Y2Pt3Zn [R-3m]; GGA-PBEsol; phonon-limited resistivity at 300 K 25.6 μΩ cm